DFT results

Compound & Space group & System & Theory & Remark & Result \\
\hline
zinc blende BP & - & aluminum in an interstitial position ($\mathrm{Al_{i}}$), charge +2, 1 unpaired electron, no free-carrier scattering, 1e20 defects/cm³ & r2SCAN + T-matrix and Boltzmann transport & this method missed its lab check on dopants that give free carriers; leaves out scattering by the defect's spin or reorientation; the force constants are rough; sensitive to a small gap between the defect's levels & average rate of phonon scattering by defects at 1.5 THz 0.056 ns⁻¹; average rate of phonon scattering by defects at 2 THz 0.19 ns⁻¹; average rate of phonon scattering by defects at 3 THz 1.1 ns⁻¹; average rate of phonon scattering by defects at 4 THz 4.9 ns⁻¹; average rate of phonon scattering by defects at 6 THz 70 ns⁻¹; average rate of phonon scattering by defects at 8 THz 130 ns⁻¹ \\
zinc-blende InAs & F-43m & interstitial B, charge +1, no free-carrier scattering, 1e20 defects/cm³ & HSE06 (partly with r2SCAN force constants) + T-matrix and Boltzmann transport & the same calculation in r2SCAN missed its lab check on dopants that give free carriers; the defect's scattering is probably a little low; from a small supercell, whose images affect the defect strongly & average rate of phonon scattering by defects at 0.5 THz 0.20 ns⁻¹; average rate of phonon scattering by defects at 1 THz 22 ns⁻¹; average rate of phonon scattering by defects at 1.5 THz 56 ns⁻¹; average rate of phonon scattering by defects at 2 THz 44 ns⁻¹ \\
cubic BAs & F-43m & interstitial Fe, charge +1, 3 unpaired electrons, no free-carrier scattering, 1e20 defects/cm³ & HSE06 (partly with r2SCAN force constants) + T-matrix and Boltzmann transport & the same calculation in r2SCAN missed its lab check on dopants that give free carriers; leaves out scattering by the defect's spin or reorientation; rough, as its electronic state depends on the k-points & average rate of phonon scattering by defects at 1.5 THz 0.39 ns⁻¹; average rate of phonon scattering by defects at 2 THz 1.5 ns⁻¹; average rate of phonon scattering by defects at 3 THz 14 ns⁻¹; average rate of phonon scattering by defects at 4 THz 110 ns⁻¹; average rate of phonon scattering by defects at 6 THz 88 ns⁻¹; average rate of phonon scattering by defects at 8 THz 70 ns⁻¹ \\
wurtzite GaN & - & aluminum in an interstitial position ($\mathrm{Al_{i}}$), charge +1, no free-carrier scattering, 1e20 defects/cm³ & HSE06 (partly with r2SCAN force constants) + T-matrix and Boltzmann transport & the same calculation in r2SCAN missed its lab check on dopants that give free carriers; the defect's scattering is probably a little low; rough, as an atom is too loosely held to be harmonic & average rate of phonon scattering by defects at 1 THz 0.36 ns⁻¹; average rate of phonon scattering by defects at 1.5 THz 11 ns⁻¹; average rate of phonon scattering by defects at 2 THz 140 ns⁻¹; average rate of phonon scattering by defects at 3 THz 16 ns⁻¹; average rate of phonon scattering by defects at 4 THz 76 ns⁻¹; average rate of phonon scattering by defects at 6 THz 100 ns⁻¹ \\
wurtzite InN & P63mc & B on In's site, charge +1, 1 unpaired electron, B relaxed off the site, no free-carrier scattering, 1e20 defects/cm³ & PBEsol (partly with r2SCAN force constants) + T-matrix and Boltzmann transport & the same calculation in r2SCAN missed its lab check on dopants that give free carriers; the defect's scattering is probably a little low; leaves out scattering by the defect's spin or reorientation; from a small supercell, whose images affect the defect strongly; the host's gap nearly or wholly closes in this functional; sensitive to a small gap between the defect's levels & average rate of phonon scattering by defects at 0.5 THz 0.066 ns⁻¹; average rate of phonon scattering by defects at 1 THz 1.0 ns⁻¹; average rate of phonon scattering by defects at 1.5 THz 5.7 ns⁻¹; average rate of phonon scattering by defects at 2 THz 21 ns⁻¹; average rate of phonon scattering by defects at 3 THz 66 ns⁻¹; average rate of phonon scattering by defects at 4 THz 79 ns⁻¹ \\
zinc-blende GaAs & F-43m & Ni on Ga's site, neutral, 3 unpaired electrons, 1e20 defects/cm³ & r2SCAN + T-matrix and Boltzmann transport & this method missed its lab check; leaves out scattering by the defect's spin or reorientation & average rate of phonon scattering by defects at 0.5 THz 0.018 ns⁻¹; average rate of phonon scattering by defects at 1 THz 0.30 ns⁻¹; average rate of phonon scattering by defects at 1.5 THz 1.6 ns⁻¹; average rate of phonon scattering by defects at 2 THz 6.7 ns⁻¹; average rate of phonon scattering by defects at 3 THz 18 ns⁻¹; average rate of phonon scattering by defects at 4 THz 5.7 ns⁻¹ \\
rock salt MgO & - & copper substitutional on magnesium (CuMg), neutral, 1 unpaired electron, 1e20 defects/cm³ & HSE06 (partly with r2SCAN force constants) + T-matrix and Boltzmann transport & the same calculation in r2SCAN missed its lab check; leaves out scattering by the defect's spin or reorientation; from a small supercell, whose images affect the defect strongly & average rate of phonon scattering by defects at 2 THz 41 ns⁻¹; average rate of phonon scattering by defects at 3 THz 290 ns⁻¹; average rate of phonon scattering by defects at 4 THz 170 ns⁻¹; average rate of phonon scattering by defects at 6 THz 210 ns⁻¹; average rate of phonon scattering by defects at 8 THz 59 ns⁻¹; average rate of phonon scattering by defects at 12 THz 59 ns⁻¹ \\
zinc blende AlAs & - & fluorine in an interstitial position ($\mathrm{F_{i}}$), charge -1, no free-carrier scattering, 1e20 defects/cm³ & PBEsol (partly with r2SCAN force constants) + T-matrix and Boltzmann transport & the same calculation in r2SCAN missed its lab check on dopants that give free carriers; the defect's scattering is probably a little low & average rate of phonon scattering by defects at 0.5 THz 0.027 ns⁻¹; average rate of phonon scattering by defects at 1 THz 0.52 ns⁻¹; average rate of phonon scattering by defects at 1.5 THz 6.5 ns⁻¹; average rate of phonon scattering by defects at 2 THz 32 ns⁻¹; average rate of phonon scattering by defects at 3 THz 64 ns⁻¹; average rate of phonon scattering by defects at 4 THz 54 ns⁻¹ \\